| crystal | space group | system | theory | surface energy σ [J m⁻²] |
|---|---|---|---|---|
| Co3FeTb2 | R-3m | (01-15) slab | r²SCAN | 1.59 |